Computed values

compound; symmetry; method; net magnetic moment [μB per atom]
Mn2FeSi; F-43m; r2SCAN; 1.97